DFT results

triclinic C13H19F2NO5 in P-1; r²SCAN+rVV10; effective mass of electrons: 4.60 m₀
hexagonal LiTl3Mo2O8 in P6_3mc; r2SCAN; minimum Mo–O interatomic distance: 1.74 angstrom; minimum Li–O interatomic distance: 1.86 angstrom; minimum Tl–O interatomic distance: 2.61 angstrom
trigonal KMnCrF6 in P-31c; r²SCAN+U; minimum Cr–F interatomic distance: 1.92 angstrom; minimum Mn–F interatomic distance: 2.13 angstrom; minimum K–F interatomic distance: 2.66 angstrom
Nb5W4Mn in P4/mmm; r2SCAN; bulk elastic modulus: 201 GPa
Cu2Al2TeS3 in C2; r2SCAN; effective mass of electrons: 0.29 m₀
cubic Sc6Ir7Al16 in Fm-3m; r2SCAN; 3d orbital population per Sc atom (occupied states): 1.8; Sc 3d-band center vs. EF (occupied states): -2.03 eV; 5d orbital population per Ir atom (occupied states): 8.2; Ir 5d-band center vs. EF (occupied states): -3.53 eV; 3p orbital population per Al atom (occupied states): 2.3; Al 3p-band center vs. EF (occupied states): -4.03 eV
orthorhombic Lu4O4Se3 in Amm2; r2SCAN; atomic volume: 17.0 Å³ per atom
orthorhombic C6H7ClIN in Pca2_1; r²SCAN+rVV10; electric field gradient Vzz at N: 2.82 ×10²¹ V/m²; (Vxx − Vyy)/Vzz at the N site: 0.08; magnitude of the N quadrupole coupling constant: 1.39 MHz; highest zero-field quadrupole resonance frequency of the N nuclei: 1.07 MHz; electric field gradient Vzz at I: 112 ×10²¹ V/m²; (Vxx − Vyy)/Vzz at the I site: 0.11